| formula | space group | case | method | result |
|---|---|---|---|---|
| ilmenite-type CaSnO₃ | - | Sn-site Re, site fraction 1/8 | CAM-B3LYP | theoretical energy separation between the highest filled and lowest empty states 5.471 eV; total magnetization of the cell 3 Bohr magnetons; largest atomic spin magnetic moment 1.812 Bohr magnetons |
| Sr₃MoO₆ | R3̄, #148 | Sr-site K, site fraction 1/12 | PBEsol | theoretical energy separation between the highest filled and lowest empty states 0.211 eV |
| Ga₅AlPSb₅ | P1, #1 | neutral Li at an interstitial site, 24-site supercell | PBEsol | theoretical energy separation between the highest filled and lowest empty states 0.000 eV |
| In3GaN4 | I-42m | - | LDA | theoretical energy separation between the highest filled and lowest empty states 0.000 eV |
| W3MoS2Te6 | Pmm2 | Sc substituting for W (site 3 of 3), 1 in 6 | HSE06 | theoretical energy separation between the highest filled and lowest empty states 0.000 eV |
| Sn₂GeSi₉ | P1, #1 | neutral Sn interstitial, 24-site supercell | SCAN | theoretical energy separation between the highest filled and lowest empty states 0.000 eV |
| ScSeCl | - | neutral Sc vacancy in a sheet, 36-atom cell | HSE12 | theoretical energy separation between the highest filled and lowest empty states 1.280 eV; total magnetization of the cell 1 Bohr magnetons; largest atomic spin magnetic moment 0.453 Bohr magnetons |
| GaS | R3̄m, #166 | Ga-site W, site fraction 1/14 | HSE06+D3(BJ) | theoretical energy separation between the highest filled and lowest empty states 0.879 eV; total magnetization of the cell 1 Bohr magnetons; largest atomic spin magnetic moment 0.695 Bohr magnetons |